With GGA-PBEsol, we obtain for orthorhombic ordered Ta1.5Nb2.5Au in Amm2 (at 2 GPa) (remark: without LO-TO splitting) a highest optical phonon frequency at Γ of 226 cm⁻¹.